HfO<sub>2</sub> (hafnium(IV) oxide) [Pca2<sub>1</sub>, No. 29], nitrogen dopant on an oxygen site (N<sub>O</sub>), charge +2, spin 1/2, on the O site with 3 Hf at a mean 2.10 Å, about C1 symmetry, nucleus: Hf with 6 O at 1.99 to 2.28 Å and 1 N at 2.10 Å, 2.1 Å from the atom with the most spin
functional: DD-PBE0 on HSE06 geometries
remark: the electron may be partly the host's own; the isotropic part lacks core polarization
isotropic component of the ¹⁷⁷Hf hyperfine tensor: -15.1 MHz
¹⁷⁷Hf anisotropic hyperfine parameter b (A∥ = a + 2b): 2.11 MHz